Calculated properties

Al7BN8 (space group Cm, no. 8), Re(Al), ordered alloy, Wyckoff position 4b, coordinated by 4 N at an average distance of 1.90 Å by r²SCAN with HSE06 band edges (remark: a charge may not be stable; the carriers may be the host's own) -> lowest stable charge state -3 e
ordered Mg0.125Zn0.875Se (space group F-43m, no. 216), As(Mg), ordered alloy by r²SCAN with HSE06 band edges -> lowest stable charge state -1 e